Calculated properties

isolated Ru adatom on Mo(110) with 25% Cu in the top layer by transition-state theory on RPBE with r2SCAN+rVV10's prefactor (remark: not checked against measurements; the added element's arrangement is assumed; the prefactor is assumed, and may be tenfold off) -> rate per path of the adatom exchange mechanism with a surface-layer atom at 25 °C 0.00018 s⁻¹, rate per path of the adatom exchange mechanism with a surface-layer atom at 100 °C 0.29 s⁻¹, rate per path of the adatom exchange mechanism with a surface-layer atom at 250 °C 1300 s⁻¹, rate per path of the adatom exchange mechanism with a surface-layer atom at 400 °C 140000 s⁻¹
bare (0001)-oriented cobalt surface, ordered monolayer of the carboxylic acid C12H24O2 (R-COOH → RCOO* + ½ H2, R = undecyl), areal density 5.44 nm⁻², 2-molecule supercell by optB88-vdW on rev-vdW-DF2 geometries (remark: not checked against measurements; uncertain by about 0.2 μB) -> change in spin moment of the ferromagnetic slab upon adsorption -0.1 μB per molecule
dissociative electron attachment to gas-phase NbF5(PH3) producing NbF5⁻ and PH3 by B2GP-PLYP-D3(BJ)//ωB97X-D3(BJ) (remark: not checked against measurements) -> reaction threshold energy from thermochemistry at 0 K -1.27 eV
CO2 on amorphous SiO2 with 4.1 Si-CH3 groups/nm², molecularly adsorbed at 0.69 per nm² by r2SCAN+rVV10 (remark: not checked against measurements; one small patch, and a learned potential made the glass; at best metastable, as a reacted form is lower in r2SCAN+rVV10) -> energy of adsorption, negative when adsorption is favorable -0.33 eV
cleavage of the Ta(NH2)–NH2 bond in gas-phase Ta(NH2)2 by CCSD(T)//ωB97X-D3(BJ) (remark: not checked against measurements) -> bond strength (BDE, 0 K) 4.37 eV
B_Ti defect at a depth of 0.6 Å in Si/Ti-terminated C54-TiSi2(131), lattice parameters a < b < c, B moves off the lattice site on relaxation by RPBE on rescaled rev-vdW-DF2 geometries (remark: the same calculation in rev-vdW-DF2 missed its lab check on pure metals; metastable, as a structure with a displaced host atom lies over 1 eV lower) -> ΔE for host + BH3(g) → host with B in place of one Ti + 3/2 H2(g) + Ti(s) 2.81 eV
solution-phase equilibrium C3H6NO2⁻ + [Cu(H2O)6]²⁺ ⇌ [Cu(C3H6NO2)(H2O)4]⁺ + 2 H2O (solvent: water), ligand, in any protonation state: L-alaninate by ωB97M-V/SMD//B3LYP-D4 with no outer waters (remark: this method missed its lab check; the method's mean absolute error on like measurements is 8.1 log units) -> lg K for complex formation at 25 °C 18.9, standard reaction Gibbs energy at 25 °C -107.7 kJ mol⁻¹
ZnInGaO4 (R3m), Li on Ga's site by DD-RSH-CAM -> shortest Li–O separation, defect charge +2 1.70 Å, magnitude of the Li displacement from its lattice site for defect charge +2 0.74 Å, shortest Li–O separation, defect charge +1 1.80 Å, magnitude of the Li displacement from its lattice site for defect charge +1 0.25 Å, shortest Li–O separation, defect charge 0 1.83 Å, magnitude of the Li displacement from its lattice site for defect charge 0 0.31 Å
gaseous SnH2Me2, name: dihydridodimethyltin by ωB97M-V//ωB97X-D3(BJ) -> C(2p) character of the hole left by vertical ionisation 69 %, Sn(5p) character of the hole left by vertical ionisation 20 %, H(1s) character of the hole left by vertical ionisation 6 %, rms radius of the hole orbital for vertical ionization 1.9 Å
one Zn atom on free-standing monolayer 1T-PtS2 with two S vacancies, one in each face and as close as they can be by r2SCAN+rVV10 (remark: not checked against measurements; the empty opening is metastable; a trap on the path costs more to leave) -> E_b for penetration through the sheet, from the landing site 0.77 eV
polar orthorhombic (Pca21) Hf0.5Zr0.5O2 with La on 6.25% of the cation sites and F on 3.12% of the anion sites, cell and ions relaxed to zero stress, single Hf15Zr15La2O62F2 SQS cell, single-domain state, 1 along the long axis, 3 along P measured from the fluorite phase by r²SCAN (remark: not checked against measurements) -> elastic modulus C11 322 GPa, elastic modulus C22 377 GPa, elastic modulus C33 374 GPa, elastic modulus C23 130 GPa, elastic modulus C13 100 GPa, elastic modulus C12 130 GPa
(2×1)-reconstructed Ge(100) surface with each dimer capped by one OH and one H and all OH on the same side of the row, band of the antisymmetric C-H stretch of CH3 bonded to N (the higher in wavenumber of 2 such; 3 modes per cell) at the reacting site after the step O-H* + Hf(NMe2)4 → O-Hf(NMe2)3* + HNMe2, supercell cross-section 1.3 nm² by GGA-PBEsol (remark: not checked against measurements; the product may have lower forms) -> IR intensity per cell with the field normal to the surface 2.8 km/mol
Co_Pt in free-standing monolayer 1T-PtSe2 by HSE -> most positive stable charge state 0.00 e, lower end of the range of stable charges -1 e
the gas-phase dissociative electron attachment e⁻ + WOCl2 → WOCl + Cl⁻ by ωB97M-V//ωB97X-D3(BJ) (remark: not checked against measurements; a ground state's spin is unsure) -> reaction threshold energy from thermochemistry at 0 K 1.10 eV
monoclinic HfO2 (-111) surface after fluorination (18.3 × 10¹⁴ F atoms/cm²), C atom (bonded to 3 H and C; one of 2 alike) of intact adsorbed iPrOH, at a coverage of 0.76/nm² by r2SCAN ΔSCF on r2SCAN+rVV10 geometries (remark: its lab check passed, but had no case like this; the surface is metastable, as it has a lower form; a bond of the surface opens) -> BE(C 1s) relative to E_vac of the surface prior to adsorption (single-line experimental calibration) 291.04 eV
an isolated pair of neutral Na and S atoms, lowest electronic state found, head-on collision, by centre-of-mass energy by scalar-relativistic r2SCAN (remark: not checked against measurements) -> closest-approach distance at 1000 eV 0.3726 Å, closest-approach distance at 3000 eV 0.2286 Å
bare TiN(100), reaction RuO4 → RuO3* + O* at a full inhibitor layer of 1,2,4-triazole (bound by triazole → C2H2N3* + ½ H2; 5.6 per nm²), 1.78 nm² cell, gas at 10 Pa by transition-state theory on r2SCAN+rVV10 (remark: not checked against measurements; from a constrained structure, not a true saddle; the top may be a constrained point on the way into the layer; with estimated vibrations) -> log10(net TOF / s⁻¹) at 150 °C, without competing reactions -6.7, log10(net TOF / s⁻¹) at 250 °C, without competing reactions -5.3, log10(net TOF / s⁻¹) at 350 °C, without competing reactions -4.3
amorphous In-Ga-Zn oxide (In:Ga:Zn = 1:2:1), O atom (bonded to 1 In, 1 Ga and 2 Zn; 3.17 Å from the defect) at an O vacancy holding one H (charge +1; as H on metal; the missing O was bonded to 1 In, 2 Ga and 1 Zn; nearest metals Zn at 1.9 Å, In at 2.0 Å, Ga at 2.4 Å, Ga at 2.9 Å and Ga at 3.2 Å) by r²SCAN (remark: such values missed their lab check; a learned potential made the glass; includes a lasting rearrangement of the glass) -> ¹⁷O quadrupole coupling constant (C_Q) 2.49 MHz, EFG tensor asymmetry 0.32
interstitial H in a non-crystalline In-Ga-Zn mixed oxide (In:Ga:Zn = 10:1:1 by moles of metal), sample #3 (177 atoms), Fermi level at the CBM, relative to ½H2 by HSE06 (relaxed in HSE06) (remark: a learned potential made the glass; the activation energy is too high, to judge by measurements) -> sum of the lowest formation energy and the long-range migration barrier, charge +1 -0.30 eV
the reaction CH3C(C)CH2* → CH3C(C)CH* + H* on Si-terminated TaSi2(10-12) by harmonic transition-state theory on optB88-vdW//rev-vdW-DF2 (remark: the same calculation in rev-vdW-DF2 missed its lab check on barriers; the surface itself rearranges) -> decadic logarithm of the forward rate coefficient in s⁻¹ at 200 °C 6.6, decadic logarithm of the forward rate coefficient in s⁻¹ at 300 °C 7.7, decadic logarithm of the forward rate coefficient in s⁻¹ at 400 °C 8.5
a-Si3N4 with 4.3 NH2/nm² and 4.3 NH/nm², reaction N-H* + SiH3Me → N-SiH2Me* + H2 (SiH3Me = methylsilane), supercell area 1.16 nm², p_gas = 10 Pa by transition-state theory on optB88-vdW//r2SCAN+rVV10 (remark: not checked against measurements; its edge-sharing tetrahedra may be unusually reactive; one patch of a glass that a learned potential made; the slab has a lower form) -> Arrhenius activation energy of the gaseous product's desorption step, 250 °C 0.02 eV, log10(k_des/s⁻¹) of the gaseous product at 250 °C 12.4
w-AlN:B with B at 25% of cation sites, filling adjacent (0001) cation layers successively, fully relaxed Al36B12N48 supercell, single-domain by r2SCAN+rVV10 -> clamped-ion piezoelectric stress constant e33 -0.51 C/m², e33 − e33^(0), with e33^(0) the clamped-ion term 1.88 C/m², clamped-ion component C33 of the elastic tensor 521 GPa
gas-phase reaction Mn(nacnac)2 → Mn(nacnac) + nacnac, nacnac: N,N'-dimethyl-2,4-pentanediiminato by r2SCAN-D4//PBE0-D3(BJ) (remark: not checked against measurements) -> reaction enthalpy for bond cleavage at 298 K 387.9 kJ mol⁻¹
Si(100)-(2×1) with two Cl per dimer, one on each dimer atom, reaction Cl* + GeH4 → H* + GeH3Cl, simulation cell cross-section 1.18 nm² by optB88-vdW//r2SCAN+rVV10 (remark: r2SCAN+rVV10 missed its lab check on barriers) -> reaction barrier from the adsorbed state 1.54 eV, transition-state energy relative to the separated reactants 1.35 eV